Simulation summary

Within r2SCAN+SOC, a monoclinic YAl₂N₃(100) slab (#11) (5.6 Å film) (remark: doubtful: it includes the strain energy of another functional's geometry) is found to have a surface energy of 3.1 J/m². S substituting for I in MoPI (P63mc) (1 in 8) was studied in rev-vdW-DF2, where its density of states within about 0.4 eV of the Fermi level equals 0.263 states/eV per atom. Within PBEsol+D3, the (001) surface of stishovite (SiO₂) (9.4 Å film) is found to have an electron affinity of 4.2 eV. When SiO2 (amorphous) is measured, the electron affinity is 0.9 eV (300 K, approximate). B2 NiAl (Pm-3m) was studied in DFT (PBE), where its lattice constant a equals 2.893 Å, its density equals 5.875 g/cm³, its mean distance to the nearest neighbour equals 2.506 Å and its shortest distance between two atoms equals 2.506 Å. When NiAl (Pm-3m) is measured, a = 2.88 Å (CsCl type, 298 K) and the density is 5.88 g/cm³ (polycrystal, 99.5% dense, field-sintered). trigonal WMo₃S₆Se₂ (#156) was studied in PBE+D3(BJ), where its lattice constant a equals 3.180 Å and its lattice constant c equals 24.52 Å. A neutral Ga-site vacancy (V_{Ga}) (next to 4 P) in orthorhombic Ga₄P₃As (#38) (32-atom cell) was studied in r2SCAN meta-GGA (remark: doubtful: the moment doesn't fit the electron count, so bands are partly filled on this k-mesh), where its net spin moment of the cell equals 1.534 μB and its largest spin moment on one atom equals 0.214 μB. The (11-20) surface of PbGeCSi (R3m) (7.7 Å film) was studied in PET-OMat-S (machine-learned potential), where its surface energy equals 0.8 J/m². A neutral Se vacancy in Cd2SSe (P-4m2) (32-atom cell, from the pure elements) was studied in r2SCAN+rVV10, where its formation energy equals 3.1 eV. InB2Al3P6 (Cm) was studied in DFT (PBE), where its hole mass (harmonic mean over directions) equals 0.390 m_e. monoclinic Mg₂SeS (#8) was studied in DFT-LDA, where its shear modulus (Hill average) equals 15.68 GPa, its Young's modulus (Hill average) equals 42.92 GPa, its Poisson's ratio (Hill average) equals 0.369, its longitudinal speed of sound in a polycrystal equals 5.234 km/s, its transverse speed of sound in a polycrystal equals 2.385 km/s and its elastic Debye temperature equals 277.3 K. Within r2SCAN+D3(BJ), a 2D form of 2H-WSSe (3 layers) (remark: doubtful) is found to have an electron affinity of 3.4 eV. Within r2SCAN meta-GGA, Cu at a substitutional site (Cu_{Ni}) in face-centered cubic Ni (1 in 27) is found to have a density of states within about 0.4 eV of the Fermi level of 1.145 states/eV per atom, a spin polarisation near the Fermi level of -73.82 % and a largest spin moment on one atom of 0.758 μB. a cubic Li₂RhGa(110) slab (#216) (4.2 Å film) was studied in DFT (PBEsol), where its mean distance to the nearest neighbour equals 2.492 Å, its distance between the film's outermost nuclei equals 3.074 Å and its shortest distance between two atoms equals 2.389 Å. Within revPBE, a tetragonal Co₂ZrSi₂(100) slab (#139) (7.4 Å film) is found to have a surface energy of 2.6 J/m². A neutral Ru-site vacancy (V_{Ru}) (site 8 of 8) in orthorhombic Ru₁₁Rh (#38) (36-atom cell) was studied in DFT (PBEsol), where its density of states within about 0.4 eV of the Fermi level equals 0.882 states/eV per atom. Zn substituting for In (site 1 of 2) in In2GaAl3N6 (Cm) (1 in 6) was studied in DFT-LDA (remark: doubtful: it includes the strain energy of another functional's geometry), where its substitution energy equals 1.1 eV. trigonal Pt₂Ni (#164) was studied in WC, where its density of states within about 0.2 eV of the Fermi level equals 1.557 states/eV per atom, its mean Fermi velocity equals 3.374 10⁵ m/s, its spin polarisation near the Fermi level equals -47.05 % and its largest spin moment on one atom equals 0.826 μB. TaSi (Fm-3m) was studied in DFT-LDA, where its density of states within about 0.4 eV of the Fermi level equals 0.627 states/eV per atom. Within PBE+D3, a rhombohedral GaP(0001) slab (#166) (12.9 Å film) is found to have a surface energy of 1.6 J/m². Experiment gives GaP (F-43m) a surface energy of 2.6 J/m² (single crystal, (100) face, indentation bend fracture). A neutral Sn-on-Ge antisite (Sn_{Ge}) (next to 2 Ge, 1 Si and 1 Sn) in triclinic Sn₃Ge₄Si₃ (#1) (30-atom cell, from the pure elements) was studied in r2SCAN meta-GGA, where its formation energy equals 0.2 eV. a monoclinic WAs₂(100) slab (#12) (4.0 Å film) was studied in DFT (PBEsol), where its surface energy equals 1.4 J/m². Within WC, an orthorhombic CsAlBr₄(001) slab (#62) (15.4 Å film) is found to have a computed band gap of 4.2 eV. a trigonal Ga₃P₂Sb(112̄0) slab (#156) (7.9 Å film) was studied in PET-OMAD-S (machine-learned potential), where its surface energy equals 0.6 J/m². Within DFT-LDA, monoclinic Hf₂MoWO₁₀ (#8) is found to have a volume of 13 Å³ per atom. a cubic LiRh₂As(110) slab (#225) (8.3 Å film) was studied in BLYP, where its density of states within about 0.2 eV of the Fermi level equals 0.617 states/eV per atom. Within DFT (PBEsol), a Ba substitutional on Sr (Ba_{Sr}) in hexagonal Sr₆GaN₅ (#193) (1 in 12) (remark: doubtful) is found to have a mean distance from the doped site to its 3 nearest neighbours of 2.660 Å. an orthorhombic In₂Ga₃Sb₅(100) slab (#44) (8.9 Å film) was studied in HSE06 hybrid DFT, where its ionization energy equals 5.0 eV. rhombohedral HgZnSe₂ (#160) (under -1% of biaxial strain in the (0001) plane ({111} on the underlying cubic axes)) was studied in PW91, where its computed gap between filled and empty levels equals 0.000 eV. tetragonal TaMoN (#129) was studied in DFT (PBEsol), where its lattice constant a equals 3.068 Å, its lattice constant c equals 7.752 Å, its density equals 13.24 g/cm³, its mean distance to the nearest neighbour equals 2.169 Å and its shortest distance between two atoms equals 2.157 Å. As measured, it has a = 3.081, c = 7.8 Å (Z phase, filled θ-CuTi type). Within DFT (PBE), a wurtzite GaAs(101̄0) slab (13.8 Å film) (remark: doubtful: it includes the strain energy of another functional's geometry) is found to have a surface energy of 0.5 J/m². In experiments on GaAs (zinc-blende, F-43m), the surface energy is 0.86 J/m² ((110) face). The (100) surface of Sr2ZrTiO6 (I4/m) (11.4 Å film) was studied in DFT (PBE), where its computed band gap equals 3.0 eV. Within HSE06@PBE, a 2D form of 3R-MoS₂ (1 layer) is found to have a computed smallest direct gap of 2.301 eV.